Simulation summary

compound & space group & theory & volume [Å³ per atom] \\
\hline
monoclinic TiPdSe2 & P21/c, monoclinic & r²SCAN+rVV10 & 21.6 \\
YBi$_3$S$_6$ & #11 & r²SCAN+rVV10 & 25.1 \\
ScPd2Bi & Fm-3m & r²SCAN & 18.8 \\
PbThF$_6$ & #13 & r²SCAN+rVV10 & 15.6 \\